crystal	symmetry	method	remark	net moment [μB/atom]
magnesium indium gallium oxide Mg3InGaO6	R3m	HSEsol	-	0.00
InVO4-V	-	DFT-r2SCAN	-	0.00
TiMoB2	Amm2	DFT-r2SCAN	-	0.00
PbHf(BO3)2	R-3	DFT-r2SCAN	-	0.00
calcium chromium oxide CaCrO3	Pnma	r2SCAN+U+rVV10	-	0.00
titanium niobium aluminum carbide Ti3NbAl2C2	P3m1	DFT (LDA)	-	0.00
Co3O2F4	P21/c	r2SCAN+rVV10	-	0.00
Ti2GeSi	P21/m	DFT-r2SCAN	-	0.00
Ag8Cd4TiSi3Te8Se8	C2	r2SCAN+rVV10	-	0.00
calcium indium chromium fluoride Ca8InCr7F40	P-1	r2SCAN+U	the magnetic order is undecided	0.05
Sc6GeS4	C2/m	DFT-r2SCAN	-	0.00
calcium cadmium arsenide Ca2CdAs2	Cmc2_1	optB86b-vdW	-	0.00